Computed values

Fr₂KCdF₆ [#87], neutral vacant F site (Va_F) (site 2 of 2), 30 atoms/cell
functional: r²SCAN+SOC
remark: doubtful: a label or description may not fit the structure that was computed
density of states within about 0.4 eV of the Fermi energy: 0.569 states/eV per atom

Ba₃CaIr₂O₉ [#164]
functional: DFT-PBEsol
density of states within about 0.4 eV of the Fermi energy: 0.507 states/eV per atom
spin polarisation near the Fermi level: 3.76 %
largest local spin magnetic moment μ_spin: 0.645 Bohr magnetons

VSnS₃Te [#156], neutral S antisite on the Sn site (S_Sn), 24 atoms/cell
functional: DFT (LDA)
density of states within about 0.4 eV of the Fermi energy: 0.459 states/eV per atom
spin polarisation near the Fermi level: 66.12 %
M_tot per cell: 4.557 Bohr magnetons
largest local spin magnetic moment μ_spin: 1.462 Bohr magnetons

Ag₆InSb [#123], neutral In self-interstitial (Inᵢ), 32 atoms/cell
functional: DFT-HSE06
density of states within about 0.4 eV of the Fermi energy: 0.236 states/eV per atom

Zr₅SnSb₂ [#15]
functional: r²SCAN+SOC
density of states within about 0.4 eV of the Fermi energy: 0.723 states/eV per atom

Nb₅Ge₃ [#69], Ir-on-Ge substitution (Ir_Ge) (10-fold site), sublattice concentration 1/12
functional: DFT-HSE06
density of states within about 0.4 eV of the Fermi energy: 0.340 states/eV per atom

ZrVTe₄, 2D form
functional: DFT-HSE06
density of states within about 0.4 eV of the Fermi energy: 0.234 states/eV per atom
spin polarisation near the Fermi level: 29.69 %
largest local spin magnetic moment μ_spin: 1.960 Bohr magnetons

BaZrP₂ [#166], neutral Li interstitial (Liᵢ), 28 atoms/cell
functional: rev-vdW-DF2
remark: doubtful: the average over energy may be far from the value at the Fermi level itself, and can even change the other way
density of states within about 0.4 eV of the Fermi energy: 0.209 states/eV per atom

Nb3WMo4 [P4/mmm]
functional: r²SCAN+SOC
density of states within about 0.4 eV of the Fermi energy: 0.553 states/eV per atom

Cr₇Se₈ [#12], neutral O interstitial (Oᵢ), 30 atoms/cell
functional: DFT-r2SCAN
density of states within about 0.4 eV of the Fermi energy: 0.471 states/eV per atom
spin polarisation near the Fermi level: 3.68 %
M_tot per cell: 7.012 Bohr magnetons
largest local spin magnetic moment μ_spin: 3.622 Bohr magnetons

Hf₂ZrNbS₈ [#156]
functional: OFR2
density of states within about 0.4 eV of the Fermi energy: 0.233 states/eV per atom

Au₄Zn₃In [#123], neutral vacant Zn site (Va_Zn) (site 1 of 3), 32 atoms/cell
functional: DFT-r2SCAN
remark: doubtful
density of states within about 0.4 eV of the Fermi energy: 0.267 states/eV per atom